Calculations on AlSbO3 (Pm-3m) with r²SCAN yield a volume per atom of 10 A^3/atom. With rev-vdW-DF2, we obtain for Zr$_{2}$S$_{2}$SeTe (Cm) an E$_{f}$ of -1.4 eV/atom. With LDA, we obtain for Al$_{3}$PSb$_{2}$ (Imm2) a conduction-band effective mass of 0.37 m_e. Calculations on MgCdS$_{2}$ (I$\bar{4}$2d) with PBEsol yield an E$_{f}$ of -1.0 eV/atom. With PET-MAD-S 1.6+D3(BJ) (machine-learned potential), we obtain for a sheet of Bi2Te2Se (two layers, parallel, Te over Bi) an interlayer binding energy E$_{b}$ of the two sheets of 0.309 J/m². With PBE, we obtain for Cu3Ga (P63/mmc) a DOS within ~0.4 eV of E$_{F}$ of 0.312 states/eV per atom. With HSEsol, we obtain for ScGaIn$_{2}$O$_{6}$ (P$\bar{6}$m2) (superlattice with 1/1 periodicity) a computed band-gap energy of 3.4 eV. Calculations on a two-dimensional (2D) nanosheet of CdI$_{2}$ (cadmium iodide) (bilayer, 0° twist, I atop Cd) with PBE+D3(BJ) yield a computed band-gap energy of 2.2 eV. Calculations on CaBrCl (calcium bromide chloride) (F$\bar{4}$3m) (superlattice with 1/1 periodicity) with HSE06 yield a computed band-gap energy of 5.7 eV. With r²SCAN, we obtain for Ta$_{2}$VN$_{3}$ (P$\bar{6}$) (remark: doubtful) a DOS within ~0.4 eV of E$_{F}$ of 0.189 states/eV per atom. With PBE+D3(BJ), we obtain for ZrCl$_{4}$ (zirconium tetrachloride) (P2/c) (remark: doubtful) a directional harmonic mean hole mass ⟨1/m$_{h}$*⟩⁻¹ of 1.855 m_e. With LDA, we obtain for Mn$_{6}$InGaC$_{2}$ (Fm$\bar{3}$m) (superlattice with 1/1 periodicity) an E$_{f}$ of -0.1 eV/atom.